DFT results

We ran r2SCAN+U on CrVO$_{3}$ in R-3 and found that its maximum magnetic moment on an individual atom is 2.41 μ_B, its magnetic polarization J is 0.00 T and its energy of the lowest non-ferromagnetic order relative to the ferromagnetic state is -22 meV per magnetic atom.